TaOsTe4 (space group Pmn21)
functional: r²SCAN+rVV10
exfoliation energy: 23.6 meV/Å²